DFT results

1. Ca2PdAu3In2 (P3m1), at 1 GPa: PBEsol+SOC density of states within about 0.2 eV of the Fermi level 0.475 states/eV per atom
2. indium selenide bromide (P3m1): RPA@r²SCAN energy relative to the P63mc structure 3.47 meV/atom
3. SrFe2Ga5 (Immm): PET-OMat-S (machine-learned potential) bulk modulus 52 GPa
4. ordered In0.2Al0.8P0.8Sb0.2 (Imm2), on the lattice of InAl4P4As: r²SCAN mean distance to the nearest neighbour 2.391 Å, mean distance from the Sb site to its 4 nearest neighbours 2.627 Å
5. K2SrSb2O7 (I4/mmm): optB88-vdW elastic constant C44 31.51 GPa, Poisson's ratio (Hill average) 0.255, longitudinal speed of sound in a polycrystal 5.694 km/s, transverse speed of sound in a polycrystal 3.268 km/s, elastic Debye temperature 438.7 K
6. half-Heusler YNiBi (F-43m), +2% biaxial strain in the (001) plane: HSEsol calculated band gap 0.18 eV
7. VIrSi (P-62m): MACE-MPA-0 (machine-learned potential) lowest optical phonon at the zone centre (negative if imaginary) 93.73 cm⁻¹
8. cubic double perovskite Ba2UZnO6, +4.5% biaxial strain in the (001) plane: HISS calculated smallest direct gap 4.446 eV
9. KNiO6I (P312): WC calculated smallest direct gap 1.338 eV
10. reidite (zirconium silicate) (I41/a), +1.5% biaxial strain in the (110) plane, other dimensions held: HSE06 mean distance to the nearest neighbour 1.738 Å, shortest distance from O to its first shell of neighbours 1.656 Å, longest distance from O to its first shell of neighbours 1.660 Å
11. PdPt3Ge8 (Pm-3m): TM density of states within about 0.4 eV of the Fermi level 0.483 states/eV per atom
12. NbSn (R-3m): RPA@r²SCAN energy relative to the I4/mmm structure 91.69 meV/atom